First-principles data

formula & system & method & remark & result \\
\hline
isolated slab with 4 metal-atom layers built from bulk ferroelectric Pca21 Hf₀.₅Zr₀.₅O₂ in the (100) orientation & in-plane cell relaxed, areas from the as-cut cell, no adsorbates, polar axis along [001], Hf and Zr on alternating planes, faces identified by the as-cut polarization & r2SCAN+rVV10 & this method missed its lab check; the film left that phase as it relaxed, and what it became depends on the search & cation layer 1–2 spacing change vs. bulk (layer 1 at the positive polar face) -7.7 %; cation layer 2–3 spacing change vs. bulk (layer 1 at the positive polar face) 9.6 %; cation layer 3–4 spacing change vs. bulk (layer 1 at the positive polar face) -7.6 % \\
free-standing (111) slab of cubic (Fm-3m) HfO₂ with 5 cation layers & 2 O per face in a 44 Å² surface unit cell, each replaced with 2 F & r2SCAN+rVV10 & not checked against measurements; the film left that phase as it relaxed, and what it became depends on the search & Δd_1,2/d_bulk (cation layers counted from the surface, average of both surfaces) 7.5 %; Δd_2,3/d_bulk (cation layers counted from the surface, average of both surfaces) 7.3 % \\